CuPt2Se4 [No. 227] / r2SCAN+rVV10 / shear modulus: 28 GPa / Young's modulus: 78 GPa
Zr5O2N5 [No. 12] / r²SCAN / net moment: 0.00 μB/atom
ScCoNiSi3 [I4/mmm] / r²SCAN / energy of formation: -0.63 eV/atom
Li2MnV(PO4)2 [No. 11], temperature: 300, mass of: Li, mass: 1.0 / Boltzmann equation in r2SCAN, with Li's mass set to 1 (remark: without scattering by spins) / lattice thermal conductivity along b at 300 K by the Boltzmann equation in r2SCAN, with one element's mass changed: 5.28 W/(m K) / lattice thermal conductivity along c at 300 K by the Boltzmann equation in r2SCAN, with one element's mass changed: 3.85 W/(m K)
ordered Ga0.75Al0.25P [No. 121] / PBEsol, with HSE06's band energies / weighted electron mobility, the mobility times the density-of-states mass to the power 3/2: 410 cm²/(V s) / electron mobility along c, where the crystal is tetragonal, trigonal or hexagonal: 310 cm²/(V s)
YBi3Te6 [R3m] / r2SCAN+rVV10 / free path beyond which half of the heat is carried at 300 K by the Boltzmann equation in r2SCAN: 22.8 nm / mean lattice thermal conductivity with one isotope of each element at 300 K by the Boltzmann equation in r2SCAN: 1.45 W/(m K) / share of the heat-carrying phonons' scattering that is by four-phonon collisions at 300 K by the Boltzmann equation in r2SCAN: 7.5 %
Ca3AlSbO7 [I4mm] / HSE06 / calculated least direct gap: 4.34 eV / density: 4.34 g/cm³ / energy above competing phases: 96 meV/atom
TiCrB4 [No. 191] / r²SCAN / energy of formation: -0.72 eV/atom
Hf3W2MoB4 [No. 38] / r²SCAN / density: 13.58 g/cm³ / energy above competing phases: 95 meV/atom / cohesive energy: 7.14 eV/atom / states at Fermi level: 0.27 per eV per atom
Cu2ZnSiTe3S [No. 1] / r²SCAN / bulk modulus: 62 GPa
KC3O5N4H [No. 2] / the Bethe-Salpeter equation for an X-ray absorption spectrum (on r2SCAN's bands) / cross-section at the first peak of the N K edge by the Bethe-Salpeter equation: 3.22 Mb
MnCo8 [No. 139] / PBEsol / mean spin polarisation of a current that phonons alone scatter: 84 % / largest spin polarisation along any direction of a current that phonons alone scatter: 87 % / size of the mean spin polarisation of a current that phonons alone scatter: 84 % / phonon-limited resistivity at 300 K along the best direction: 7.71 μΩ cm
(0001) Gd3InO6 surface [No. 148] / r²SCAN (remark: may be polar) / surface energy: 1.36 J/m2
Ti2SnN [No. 194] / r²SCAN / shear modulus: 81 GPa / Young's modulus: 203 GPa
YAuZn11 [C2/m] / r²SCAN / volume: 15.5 Å³/atom
NdScGe [No. 139] / r2SCAN+rVV10 / energy of formation: -0.85 eV/atom
(110) LiGaGe2Se6 surface [No. 9] / r²SCAN / surface energy: 0.23 J/m2
MgZnTeSe [No. 160] / HSE06 / calculated band gap: 2.54 eV
Nb3MoSe8 [No. 6] / r2SCAN with the coupling to phonons / Sommerfeld coefficient γ in r2SCAN: 48.78 mJ/(mol K²)
LuMn4Al8 [No. 139] / r2SCAN, with independent particles / film's extinction coefficient k at 193 nm: 2.58 / film's refractive index n at 193 nm: 1.33 / thickness for an optical density of 3 at 193 nm: 42 nm
Sr3Cu2Si3 [No. 38] / PBEsol / density: 3.95 g/cm³ / energy above competing phases: 141 meV/atom / states at Fermi level: 0.62 per eV per atom
BeZnSn2As4 [I-42m] / r2SCAN+rVV10 / bulk modulus: 68 GPa
(111) Cs2HgAsBr6 surface [No. 225] / r2SCAN+rVV10 / surface energy: 0.10 J/m2
Ti3SnO8 [No. 3] / PBEsol / net moment: 0.00 μB/atom